Calculated properties

Crystal  Space group  Case  measured  Method  Result
Cs₅Cd₂Tl₁₁  Amm2  -  -  DFT-r2SCAN  cell volume per atom 39.1 A^3/atom
tungsten carbide  R-3m  -  WC (hexagonal, P-6m2): cohesive energy 8.31 eV per atom (atomization energy from thermochemical data at 298 K); WC (α, hexagonal, P-6m2): density 15.7 g/cm³ (293 K)  DFT-r2SCAN  mass density 15.63 g/cm3; energy of cohesion 7.91 eV per atom; DOS at EF 0.177 per eV per atom
SrCaHf2O6  Imm2  -  -  PBE0  heat of formation -3.46 eV per atom
norbergite-type Fe₃BO₆  -  -  -  DFT-HSE06  computed smallest direct gap 3.15 eV; mass density 4.77 g/cm3
LaCu₂O₄  C2/c  double counting: following, kelvin: 600  -  PBEsol+DMFT at 600 K  smaller of the magnetic-ion shares of the valence and conduction band edge states in DMFT, taken as 0 when no gap exists or a wide band sets it 0.0 %
Sc₅NiSi₄  C2/c  -  -  DFT-PBE  computed VBM–CBM gap 0.00 eV
Li₅BO₄  Pbca  -  -  DFT-HSE06  computed VBM–CBM gap 7.61 eV
CsGaSnTe4  I222  -  -  the RPA on the volume (on PBEsol's orbitals)  volume in the random-phase approximation 41.61 A^3/atom
BeHCl  P2₁/c  -  -  DFT-HSE06  computed smallest direct gap 7.09 eV
LaNi₂Ga₂  I4/mmm  -  -  DFT (LDA)  magnetic moment 0.00 μB per atom
Ba2Fe2O5  Pmma  -  -  r2SCAN+U  cell volume per atom 14.8 A^3/atom
Mg₁₃Ni₂Sn₂  Immm  -  -  DFT-r2SCAN  cell volume per atom 20.9 A^3/atom
Ag₄Ta₃SbO₁₂  R-3  -  -  DFT-r2SCAN  heat of formation -1.95 eV per atom
FeCoPt2  P4/mmm  -  -  r2SCAN+rVV10  cell volume per atom 13.5 A^3/atom
4H-strontium manganite  -  -  -  r2SCAN+rVV10  magnetic moment 0.00 μB per atom
KSnP  P6₃mc  -  -  r2SCAN+rVV10  computed VBM–CBM gap 1.16 eV